Calculated properties

formula	symmetry	theory	excess of the least direct gap over the band gap in PBE-1/2 [eV]
BaBeSiO4	P6_3	PBE-1/2	0.08